DFT results

At the r²SCAN+rVV10 level, TlEu₂Se₃ (Immm, No. 71) shows a principal EFG component Vzz at the Tl site of -17.7 ×10²¹ V/m², an EFG asymmetry parameter η at the Tl site of 0.20, a principal EFG component Vzz at the Eu site of -1.61 ×10²¹ V/m², an EFG asymmetry parameter η at the Eu site of 0.89, a magnitude of CQ(Eu) of 35.1 MHz and a max. NQR freq. (Eu) of 9.46 MHz. At the r2SCAN level, Mg2HgS3 (Fdd2) shows a density of states effective mass for electrons of 0.27 m0, an effective density of states at the conduction band edge at 300 K of 3.5e+18 cm^-3, an energy difference between the first and second conduction bands of 0.92 eV, a hole effective mass mp* of 1.5 m0, a valence band DOS mass of 2.3 m0 and an effective density of states in the valence band at 300 K of 8.6e+19 cm^-3. At the r2SCAN level, Y₂Pt₆Ge (P3̄m1, No. 164) shows an average interband ε₂ between 800 and 2500 nm of 42. At the r2SCAN level, Pd₆SiSb₂ (P6̄2m, No. 189) shows a number of 4d electrons per palladium atom in filled states of 9.3, an occupied Pd 4d band center relative to the Fermi level of -3.69 eV, a number of 3p electrons per silicon atom in filled states of 2.7, an occupied Si 3p band center relative to the Fermi level of -5.12 eV, a number of 5s electrons per antimony atom in filled states of 1.6 and an occupied Sb 5s band center relative to the Fermi level of -10.25 eV.